[r2SCAN] low-density amorphous structure of InGaZnO4 at 4.75 grams per cubic centimetre, O atom (bonded to 1 In and 2 Zn; 2.31 Å from the defect) at an O vacancy (charge +2; the missing O was bonded to 1 In and 1 Ga; nearest metals In at 2.4 Å, Ga at 2.5 Å, In at 3.0 Å, Ga at 3.3 Å and Zn at 3.3 Å) (remark: such values missed their lab check; a learned potential made the glass; includes a lasting rearrangement of the glass): quadrupole coupling C_Q of ¹⁷O = 4.55 MHz, field-gradient asymmetry η = 0.56